Simulation summary

β-B<sub>3</sub>Si, iron-on-silicon substitution (site 1 of 2), 1 out of 8 / r2SCAN / total spin moment m<sub>s</sub> of the cell 2 μB / largest local spin magnetic moment μ<sub>spin</sub> 2.508 μB